Calculated properties

Vanadium incorporated on the tellurium sublattice in Sc2MnTeO8 [Cmmm] (on 1 of 4 sublattice sites) was studied in DFT-PBEsol (remark: doubtful), where its total spin moment m_s of the cell equals 11 μ_B.